Calculated properties

Calculations on Sr2WO5 (space group Pnma) with r2SCAN+rVV10 yield a magnetic moment per atom of 0.0 μB/atom.
With r2SCAN+rVV10, we obtain for UIrSn (space group P-62m) an elastic shear modulus of 51 GPa and an E of 138 GPa.
With an optimally tuned hybrid (PBE-based), we obtain for ordered ZnSe0.875S0.125 (space group F-43m) a tuned short-range exact-exchange admixture of 35.5 % and a mean-square spread of the Wannier orbital chosen for optimal tuning of 2.90 Å².
Calculations on KHgSb (space group P6_3/mmc) with r²SCAN yield a magnetic moment per atom of 0.0 μB/atom.
Calculations on ZnScMo3O8 (space group Cc) with r2SCAN+U yield a crystal density of 5.54 g cm⁻³ and an energy relative to competing phases of 63 meV atom⁻¹.
Calculations on a substitutional beryllium impurity at the carbon site (Be_C) in CO2 phase I with the study of a defect (r2SCAN+rVV10, along one configuration coordinate) (remark: relaxed again to a volume 8% smaller than its try's) yield a full width at half-maximum (FWHM) of the defect-related PL band at room temperature of 0.91 eV and a total Huang-Rhys (HR) factor of the defect centre of 9.5.
With r²SCAN, we obtain for Ca16Al24Cr3SbO64 (space group I-4) a crystal density of 2.68 g cm⁻³, an energy relative to competing phases of 49 meV atom⁻¹, a cohesive energy per atom of 5.99 eV atom⁻¹ and a DOS(EF) of 0.18 per eV per atom.
With r²SCAN, we obtain for Zr2N (space group P4_2/mnm) an elastic shear modulus of 77 GPa and an E of 202 GPa.
With r²SCAN, we obtain for ZrFeGe2 (space group Pbam) a bulk elastic modulus of 132 GPa.
With r²SCAN, we obtain for ZrW15C16 (space group Fmm2) an average volume per atom of 11 Å3/atom.
With r2SCAN+rVV10, we obtain for NaAlTe2 (space group I4/mcm) a magnetic moment per atom of 0.0 μB/atom.
Calculations on Sb2TeO6 (space group C2/c) with HSE yield an average volume per atom of 17 Å3/atom.
With GGA-PBEsol, we obtain for PrPa15N16 (space group Im-3m) a formation enthalpy of -1.7 eV atom⁻¹.
With r²SCAN, we obtain for Cs2Te4O9 (space group I-42d) an electron polaron level below the CBM of 2.11 eV and a stabilization energy due to electron self-trapping of 0.58 eV.
With r2SCAN+U, we obtain for Sr8HfTi7O24 (space group I4mm) (element: O) an E_f(V_O) at the surface of 5.85 eV.
Calculations on Mg2BN2Br (space group C2/c) with the study of doping limits (r2SCAN, against HSE06's band edges) yield an n-type doping limit below the conduction band minimum of -0.51 eV and a VBM-referenced Fermi energy at the hole-doping limit of 2.09 eV.
With r2SCAN+rVV10, we obtain for MoRhP (space group Pnma) an average volume per atom of 13 Å3/atom.
When HfGeSe (P4/nmm) is measured, the density is 9.8 g/cm³ (tetragonal, X-ray density from lattice parameters). Calculations on HfGeSe (space group P4/nmm) with r2SCAN+rVV10 yield a crystal density of 9.81 g cm⁻³, an energy relative to competing phases of -54 meV atom⁻¹, a cohesive energy per atom of 5.57 eV atom⁻¹ and a DOS(EF) of 0.11 per eV per atom.
Experiment gives As4Se3S3 (amorphous) an optical gap of 2.0 eV. With G0W0 with spin-orbit coupling, we obtain for As4Se3S3 (space group Pmc21) a calculated Eg of 1.3 eV.
With rev-vdW-DF2, we obtain for a (0001)-oriented surface of ScIn2S4 (space group R-3m) a workfunction of 4.4 eV.
Calculations on Sr8LuHf7N16 (space group C2/m) with r2SCANh yield a formation enthalpy of -1.5 eV atom⁻¹.
With r2SCAN+rVV10, we obtain for a (11-1)-oriented surface of LuSb15Br48 (space group Cm) a specific surface energy of 0.2 J m⁻².
With PBE0, we obtain for In2SiF6 (space group Fm-3m) a formation enthalpy of -2.7 eV atom⁻¹.
Calculations on MnRhAs (space group P-62m) with r²SCAN yield an elastic shear modulus of 53 GPa and an E of 142 GPa.
With r²SCAN, we obtain for CaFe31 (space group Fm-3m) a formation enthalpy of 0.1 eV atom⁻¹.
Calculations on a (1-10)-oriented surface of Nd8AlCr7O24 (space group P-1) with r2SCAN+U yield a specific surface energy of 1.7 J m⁻².
Calculations on Hf2ZrFe9 (space group R-3m) with r²SCAN yield an elastic shear modulus of 92 GPa and an E of 232 GPa.
Calculations on Mg2Ag5Zn5 (space group C2/m) with r2SCAN+rVV10 yield a formation enthalpy of -0.1 eV atom⁻¹.
With r2SCAN+rVV10, we obtain for Sc4InS6 (space group Cmcm) an elongation of the equilibrium crystal habit of 1.03, a degree of flatness of the equilibrium particle shape of 1.132, a Wulff area fraction of the main facet family of 29 %, an area-weighted mean surface energy from the Wulff construction of 0.65 J m⁻², a formation energy E_f of 5 nm NPs of -1.797 eV atom⁻¹ and an equilibrium morphology sphericity of 0.89.
With r²SCAN, we obtain for RaV2O6 (space group Pnma) an elastic shear modulus of 30 GPa and an E of 75 GPa.
With r²SCAN, we obtain for BiIrO4 (space group P2_1/c) (remark: the magnetic order is undecided) a maximum local magnetic moment of 0.39 μ_B, a net magnetization of 0.00 T, an absolute DOS spin polarization at EF of 0.00 % and a FM stabilisation energy against the most favourable competing order of -3 meV per magnetic atom.
Calculations on Ho3Ni6Ga2 (space group Im-3m) with r²SCAN (remark: 4f moments left out) yield a magnetic moment per atom of 0.0 μB/atom.